Computed values

## α-cristobalite SiO2(101) with 4.9 single silanols per nm², band of the Hf-O stretch of O bonded to Hf and In (mixed with the bend of OH bonded to Si; one mode per cell) at the reacting site after the step In-O-H* + HfCl4 → In-O-HfCl3* + HCl (earlier: InMe3 binds at O-H and loses Me as CH4, then H2O replaces the grafted group's Me with OH, releasing CH4 (twice)), 1.6 nm² cell
DFT-PBEsol results
remark: another conformer than in r2SCAN+rVV10; the product may have lower forms
mean bond distance of the stretching bonds: 1.867 Å